{"compound": "zinc-blende AlP", "space_group": "F-43m", "system": "Pb on Al's site", "method": "hybrid DFT (HSE06)", "distance from the Pb atom to its nearest neighbour, P (charge +1) [Å]": 2.56, "displacement of the Pb atom from the lattice site (charge +1) [Å]": 0.07}